Simulation summary

We ran DFT (r2SCAN) on tetragonal ordered BaZr0.5Ti0.5O3 (space group P4/mmm) (-1.6% uniaxial strain along [110]) and found that its volume is 13.8 Å³/atom. We ran DFT-PBEsol on tetragonal NiPtAg2Cu4 (space group P4/mmm) (+2.4% biaxial strain in the (001) plane) and found that its near-Fermi-level density of states (DOS, window half-width ≈ 0.4 eV) is 0.467 states/eV per atom, its E(ε) − E(0) is 5.509 meV atom⁻¹ and its average in-plane stress (σxx + σyy)/2 (tensile > 0) is 2.794 GPa. When MgSc2S4 (space group Fd-3m) (started as I41/amd) is calculated with DFT-PBEsol, the ΔHf is -1.84 eV/atom. We ran RPBE on CoCuSbP (space group P3m1) (-1% biaxial strain in the (11-20) plane) and found that its near-Fermi-level density of states (DOS, window half-width ≈ 0.2 eV) is 0.545 states/eV per atom, its mean carrier speed at the Fermi energy is 4.837 10⁵ m/s, its E(ε) − E(0) is 1.347 meV atom⁻¹ and its average in-plane stress (σxx + σyy)/2 (tensile > 0) is -1.338 GPa.